{"compound": "ordered LiBr0.75Cl0.25", "space_group": "Pm-3m", "method": "LAK", "mixing enthalpy with respect to Fm-3m LiCl and Fm-3m LiBr [meV atom⁻¹]": 11.14}